compound; case; method; remark; result
one Ti atom on freestanding graphene with a single C vacancy surrounded by 3 substitutional N atoms in place of its rim atoms; adsorption geometry, 71-atom sheet under periodic boundary conditions; r2SCAN+rVV10; -; E_vac − E_F on the atom's side 2.90 eV
clean (110) facet of Mo; "reaction Ru(EtCp)2 → C14H17Ru* + H* (by C-H scission; Ru(EtCp)2 = bis(ethylcyclopentadienyl)ruthenium) at a full inhibitor layer of aniline (bound by aniline → C6H6N* + ½ H2; 2.6 per nm²), A = 1.54 nm², P = 10 Pa"; transition-state theory on rev-vdW-DF2//r2SCAN+rVV10; "not checked against measurements; a product has no bond to the surface, and might desorb; an unconfirmed saddle; other bonds change too; with estimated vibrations"; log10 of the back-reaction rate constant in s⁻¹ at 250 °C -1.6
amorphous Al2O3 with 7.2 OH per nm²; "reaction MoCl5 → MoCl4* + Cl* at a full inhibitor layer of ethanol (bound by EtOH + OH* → C2H5O* + H2O; 5.4 per nm²), 1.11 nm² cell, gas at 10 Pa"; transition-state theory on HSE06-D3(BJ)//r2SCAN+rVV10; "not checked against measurements; from a constrained structure, not a true saddle; one patch of a glass that a learned potential made; the product can fall back, so it assumes a further step that takes 1 s; the slab has a lower form; the top may be a constrained point on the way into the layer; with estimated vibrations"; "log10 of the net turnover frequency in s⁻¹ at 250 °C, neglecting competing reactions -15.7; log10 of the net turnover frequency in s⁻¹ at 400 °C, neglecting competing reactions -15.3; log10 of the net turnover frequency in s⁻¹ at 550 °C, neglecting competing reactions -15.0"
P42/nmc tetragonal ZrO2:(Ta,N), Ta on 6.25% of cation sites, N on 3.12% of anion sites; σ = 0, single SQS configuration, Zr30Ta2O62N2; LDA; not checked against measurements; "smallest of the three pseudocubic lattice parameters 5.027 Å; intermediate pseudocubic lattice parameter 5.031 Å; longest edge of the pseudocubic cell 5.113 Å"
gas-phase reaction Hf(hmds)(OMe)3 → Hf(OMe)3 + hmds; hmds: bis(trimethylsilyl)amido; CCSD(T)//PBE0-D3(BJ); not checked against measurements; DH_298 (bond dissociation enthalpy) 477.9 kJ/mol
Si2Cl6 adsorbed on Si-terminated CoSi2(111) precovered with 2.0 Co(Cp) per nm²; supercell area of 1.49 nm²; rev-vdW-DF2; "this method missed its lab check on clean surfaces; the clean surface's cell may differ in width"; change in adsorbate binding energy from the clean surface (positive = weakened, negative = strengthened) -0.12 eV
Al/Ta co-substituted rutile TiO2 (2 Al and 2 Ta per 8 f.u., each replacing one Ti); lowest arrangement found, stress-free, space group Imma, the ideal rutile cell's axes a ≤ b; LDA; "the same calculation in r2SCAN+rVV10 missed its lab check; undoped rutile TiO2 comes out much too soft"; "ω_soft (E ∥ a) 110 cm^-1; soft-mode frequency along the b axis 110 cm^-1; c-axis soft-mode frequency 125 cm^-1; fractional soft-mode contribution to ε_ion along a 0.48; fraction of the b-axis ionic permittivity due to the soft mode 0.48; c-axis soft-mode contribution normalized to the c-axis ionic dielectric constant 0.53"
wurtzite GaN alloyed with Dy at 16.7% of the cation sites; cell relaxed to zero stress, single Ga40Dy8N48 SQS, all units switched together via the layered hexagonal phase; r2SCAN+rVV10; not checked against measurements; "polarization switching barrier 366.4 meV per formula unit; energy difference between the reversed and initial states at fixed dopant positions 3.4 meV per formula unit; P_s along c (ΔP/2) 121.2 μC/cm²"
fluorine-terminated bixbyite-type In2O3(111) with a F surface density of 3.4 nm⁻²; reaction In* + 3 F* + SiCl4(g) → In vacancy + InF2Cl(g) + SiFCl3(g) at a top In atom (originally bonded to 3 O and 3 F), 1.78 nm² supercell; r2SCAN+rVV10; this method missed its lab check on which materials etch; total reaction energy per atom removed 5.46 eV
bare monoclinic WO3(001); ordered monolayer of the amine C8H19N (R-NH2 → RNH2*, R = octyl), 3.69 molecules per nm², 2 per cell; r2SCAN+rVV10 on rev-vdW-DF2 geometries; not checked against measurements; energy of reaction per attached molecule starting from the unfunctionalised substrate and the gas (negative if downhill) -2.21 eV
reaction of [CrO2(O2)(OH)]⁻ with H2O2 in water to give [CrO(O2)2(OH)]⁻ and H2O; ligand, in any protonation state: peroxide; ωB97M-V/SMD//B3LYP-D4 with 12 explicit outer waters plus a DLPNO-CCSD(T) correction found without them; "not checked against measurements, and ωB97M-V/SMD's mean absolute error on binding constants is 1.8 log units; a large T1 diagnostic"; decadic logarithm of K_eq at 25 °C 5.9
gas-phase dissociation GaMe2(nPr)⁻ → GaMe2 + nPr⁻; -; ωB97M-V//ωB97X-D3(BJ); "not checked against measurements; the ion is at best metastable"; D(0 K) 2.98 eV